Simulation summary

formula & symmetry & functional & remark & total-energy difference E − E_I$\bar{4}$3m [meV/atom] \\
\hline
diamond cubic Si & Fd$\bar{3}$m, no. 227 & LDA & doubtful: it includes the strain energy of another functional's geometry & -95.27 \\
In & Im-3m & PBE & doubtful & 4.33 \\